First-principles data

| Crystal | Space group | System | Theory | Result |
|---|---|---|---|---|
| Ca2Cu2Ga | C2/c | (010)-oriented surface, 11.1 Å film | DFT-r2SCAN | DOS near E_F (about ±0.2 eV) 0.586 states/eV per atom |
| Pd8Cu | - | (110) slab, about 12 Å thick ({100} on the underlying cubic axes), with Ni for the outermost Pd | DFT-HSE06 | DOS near E_F (about ±0.2 eV) 0.424 states/eV per atom; near-E_F spin polarization -45.75 %; largest local spin magnetic moment μ_spin 1.077 μB |
| Pd5NiGeSi2 | Amm2 | (010)-oriented surface, 11.3 Å film | HSE03 | DOS near E_F (about ±0.2 eV) 0.209 states/eV per atom |
| ZrMoSi | Pnma | (001) surface, 12.3 Å film | optB88-vdW | DOS near E_F (about ±0.2 eV) 0.604 states/eV per atom |